[r2SCAN] In5Sb2As3 (space group C2): crystallographic density Dx = 5.575 g/cm3, average nearest-neighbor distance ⟨dNN⟩ = 2.687 Å, a-axis length = 14.03 Å, lattice constant b = 6.292 Å, unit-cell parameter c = 9.924 Å, conventional-cell β = 134.9 degrees
[r2SCAN] Au3Cu5Sb8 (space group P-3m1, trigonal), biaxial ε∥ = +1%, (0001) plane: a-axis length = 4.322 Å, unit-cell parameter c = 20.89 Å, crystallographic density Dx = 9.254 g/cm3, average nearest-neighbor distance ⟨dNN⟩ = 2.679 Å, distance from gold to the closest atom in its first coordination shell = 2.653 Å, longest Au–neighbour distance in the first coordination sphere = 2.889 Å